Computed values

dinickel silicide (Pnma), Al at the Ni position, the 4c Ni site whose nearest neighbor is Si at 2.29 Å by LAK + defect scattering theory (remark: not checked against measurements) => orientationally averaged specific residual resistivity (dilute limit) 15.8 μΩ cm per at.%
bare (0001) surface of α-Al₂O₃, Cl atom (bonded to Zr) of intact adsorbed ZrCl4, coverage 0.73 per nm² by r2SCAN on r2SCAN+rVV10 geometries => ground-state q_Bader(Cl) -0.62 e, Bader charge on Cl in the core-hole state, including the charge of the hole 0.06 e, core-hole-induced increase in the adsorbate's Bader electron count (overestimates CT) 0.21
lanthanum-doped wurtzite AlN (8.33% of cation sites), (0001) film at -2% biaxial strain, one quasi-random Al44La4N48 cell, lowest unconstrained path found for polarization reversal in 48 formula units by r2SCAN+rVV10 => volume per cation site (TS) 21.72 Å³, (c/a)_TS 1.658, computed band gap (at the transition state) 3.43 eV
amorphous SiO₂ with 4.1 OH/nm², (ethylcyclopentadienyl)(pyrrolyl)ruthenium adsorbed on a full inhibitor layer of bis(dimethylamino)dimethylsilane (bound by SiMe2(NMe2)2 + H* → SiC4H12N* + C2H7N; 2.1 per nm²), less one molecule per cell,, 1.45 nm² cell, gas at 10 Pa by transition-state theory on ωB97M-V//r2SCAN+rVV10 (remark: not checked against measurements; one patch of a glass that a learned potential made; the reference layer relaxed to a lower form; the slab has a lower form; with estimated vibrations) => lg θ_eq for molecular adsorption at 250 °C, with no reactions considered -4.4
carborundum (F4̄3m), 30-degree Shockley partial, Burgers vector 1/6⟨112⟩, line along ⟨110⟩, glide plane (111), core structure: shuffle set, without the glide set's core column, dipole array with cores 14 Å apart by r²SCAN (remark: not checked against measurements) => minimum relative change in atomic Voronoi volume at the C core, relative to bulk -4.0 %, maximum Voronoi volumetric strain of an atom at the C core, relative to bulk 36.6 %
clean Ir(111) surface, C atom (in C9H15Pt; bonded to 3 H and Pt; C-Pt 2.04 Å; one of 2 alike) of the adsorbed product of the step Pt(MeCp)Me3 → C9H15Pt* + H* (Pt(MeCp)Me3 dissociates at a C-H bond of the ring's methyl), coverage 0.98 per nm² by r2SCAN+rVV10 (remark: the product may have lower forms) => bond distance R(C–H) 1.09 Å, vertical offset Δz from the highest non-H atom of the pre-adsorption surface 5.8 Å
CH₃NH on the mixed cobalt/silicon-terminated CoSi (100) surface by rev-vdW-DF2 => shortest N–Si bond length between adsorbate and surface 1.82 Å, shortest N–Co bond length between adsorbate and surface 2.06 Å, intra-adsorbate C–H bond length 1.10 Å, intra-adsorbate C–N bond length 1.48 Å, intra-adsorbate N–H bond length 1.02 Å
the gas-phase dissociative ionization e⁻ + BMe2(NEtMe) → BMe(NEtMe) + CH3⁺ + 2 e⁻ by B2GP-PLYP-D3(BJ)//ωB97X-D3(BJ) (remark: not checked against measurements) => thermochemical reaction threshold ΔE(0 K) 14.02 eV
low-density amorphous structure of InGaZnO₄ at 5.53 grams per cubic centimetre, O atom (bonded to 1 In and 3 Zn; 3.81 Å from the defect) at an O vacancy (charge +2; the missing O was bonded to 1 In, 1 Ga and 2 Zn; nearest metals Ga at 2.4 Å, In at 2.5 Å, Zn at 2.5 Å, Zn at 2.8 Å and Ga at 3.2 Å) by LAK on r2SCAN geometries (remark: such values missed their lab check; a learned potential made the glass) => ¹⁷O quadrupolar coupling constant C_Q 2.52 MHz
bare Cu(100) surface, ordered monolayer of the phosphonic acid C6H7O3P (R-PO(OH)2 → RPO3* + H2, R = phenyl), 5.26 molecules per nm², 2 per cell by rev-vdW-DF2 => mean molecule–substrate bond count 4 per molecule, average length of the bonds between the molecule's oxygen and surface copper 1.96 Å
amorphous oxide with a metal composition of In:Ga:Zn = 2:1:1, O atom (neighbours Ga at 1.90 Å (which has 6 O), Zn at 2.02 Å (4 O), In at 2.12 Å (5 O), In at 2.29 Å (6 O)), defect-free, quenched sample 3 by HSE06 ΔSCF on r2SCAN geometries (remark: not checked against measurements; a learned potential made the glass) => ΔE_B(O 1s) with respect to the pristine-film O average 0.16 eV
gadolinium-doped wurtzite AlN (16.7% of cation sites), (0001) film at +2% biaxial strain, one quasi-random Al40Gd8N48 cell by LDA (remark: the same calculation in r2SCAN+rVV10 missed its lab check) => high-frequency dielectric constant perpendicular to the c axis 5.24, high-frequency dielectric constant parallel to the c axis 5.36
iridium monosilicide (Pnma), C interstitial defect, under 1 bar each of CH4 and H2, if no compound forms by r²SCAN (remark: not checked against measurements) => log10 of the equilibrium concentration of dissolved C in atoms per host atom at 100 °C -41.9, log10 of the equilibrium concentration of dissolved C in atoms per host atom at 400 °C -21.0, log10 of the equilibrium concentration of dissolved C in atoms per host atom at 800 °C -11.1
ferroelectric o-phase (Pca21) Hf₀.₅Zr₀.₅O₂ (001) layer between two grounded Ti-terminated TiN (111) contacts, 8 cation planes thick, ordered alloy, rock-salt TiN strained to fit the film, abrupt single-domain model, polarization counted from cubic fluorite, with 1/6 O added for each outermost cation at its top interface, polarized toward the top interface by PBEsol on r2SCAN+rVV10 geometries (remark: not checked against measurements; sensitive to spin; the reference film became distorted at an interface) => top-interface CBO shift from the stoichiometric-interface value 0.30 eV
amorphous oxide with a metal composition of In:Ga:Zn = 5:1:6, In atom (bonded to 6 O; 3.03 Å from the defect) at an O vacancy holding one H (charge -1; as H on metal; the missing O was bonded to 2 In and 2 Zn; nearest metals Zn at 1.8 Å, In at 2.0 Å, Zn at 2.3 Å, In at 2.7 Å and In at 3.7 Å) by LAK on r2SCAN geometries (remark: such values missed their lab check, which had only other elements; a learned potential made the glass; it may ionize in a larger cell; metals trap two of the electrons, and in HSE06 such forms are almost never as stable as charge +1) => quadrupole coupling constant C_Q of ¹¹⁵In 174 MHz
otherwise clean Si(001)-2×1 at ε∥ = −3.0%, reaction SiH2Cl* → SiHCl* + H* (decomposition of an adsorbed fragment; the group's H moves to a surface Si atom that is two bonds from its site, and its Si atom bonds to a surface Si atom that is two bonds from its site) at the two atoms of one dimer (Si-SiH2Cl and Si-Cl), 2.22 nm² cell by r2SCAN+rVV10 (remark: a state with two lone dangling bonds may have a lower, spin-polarized form) => zero-point vibrational energy (ZPVE) correction to the reaction energy 0.01 eV